compound; system; functional; remark; absolute vacuum-level difference between the two surfaces [eV]
unsupported 6-cation-layer ZrO2 (110) slab cleaved from the tetragonal P42/nmc phase; indexed with a = 3.6 Å, b = 3.6 Å, c = 5.2 Å, coverage of 2 HCl per 26 Å² on each surface; r²SCAN on r²SCAN+rVV10 geometries; "not checked against measurements; it may have no barrier to the lower form; sensitive to the arrangement of H; only metastable"; 0.01
m-HfO2 (110) slab in vacuum (P21/c, 8 cation layers); HCl coverage of 1 per 38 Å² on each side; r²SCAN on r²SCAN+rVV10 geometries; "not checked against measurements; sensitive to the arrangement of H"; 0.00